Task: estimate the GGA-PBEsol result for ScAuIn (space group P-6m2).
Answer: formation energy -0.61 eV/atom

Q: What does HSE give for W4CrSc (space group #8)?
A: The formation energy is 0.35 eV/atom.

Q: What does HSE give for A15 AuTa3 (remark: doubtful: it includes the strain energy of another functional's geometry)?
A: The formation energy is -0.04 eV/atom.

Task: estimate the r²SCAN result for Ni2PtMo (space group #139).
Answer: formation energy -0.11 eV/atom

Q: What does r²SCAN give for ordered Mg0.25Hg0.25Zn0.5Te0.25Se0.75 (space group #1)?
A: The formation energy is -0.77 eV/atom.

Q: What does r²SCAN give for Pt5Co (space group #65)?
A: The formation energy is -0.11 eV/atom.

Q: What does GGA-PBEsol give for Al12Ni3CoTa8 (space group #166)?
A: The formation energy is -0.44 eV/atom.

Q: What does LDA give for ordered Zr0.5Ti0.5VN2 (space group #166) (remark: doubtful: it includes the strain energy of another functional's geometry)?
A: The formation energy is -1.71 eV/atom.

Q: What does LDA give for ordered Ba2C2Br0.5Cl0.5 (space group #5) (remark: doubtful: it includes the strain energy of another functional's geometry)?
A: The formation energy is -0.77 eV/atom.

Task: estimate the r²SCAN result for Ag2SnSSe2 (space group Cmc21).
Answer: formation energy -0.30 eV/atom

Q: What does HSE give for Ba4Mo2S7O (space group C2/m) (remark: doubtful: it includes the strain energy of another functional's geometry)?
A: The formation energy is -1.63 eV/atom.

Task: estimate the SOGGA result for TlNa2PS4 (space group #121) (remark: doubtful: it includes the strain energy of another functional's geometry).
Answer: formation energy -0.68 eV/atom

Task: estimate the HSE result for ordered Ru2PdNiSi3.5Ge0.5 (space group #8).
Answer: formation energy -0.66 eV/atom

Q: What does r²SCAN give for TiHfSi (space group #189)?
A: The formation energy is -0.80 eV/atom.

Q: What does HSE give for LaSeO3F (space group P21/m)?
A: The formation energy is -2.47 eV/atom.

Q: What does WC give for epsilon-Al8Fe5 (remark: doubtful: it includes the strain energy of another functional's geometry)?
A: The formation energy is -0.29 eV/atom.